DFT results

crystal	symmetry	system	theory	remark	isotropic ¹¹B hyperfine coupling a [MHz]	axial ¹¹B hyperfine coupling b (A∥ = a + 2b) [MHz]
BN	F-43m	vacancy of N next to interstitial H, charge +1, spin 1/2, about C3v symmetry, nucleus: B with 4 N at 1.56 Å, 3.12 Å from the atom with the most spin, mean of 3 alike	r2SCAN on HSE06 geometries	in a test radical the isotropic part was over 25% off the all-electron value	6.42	0.71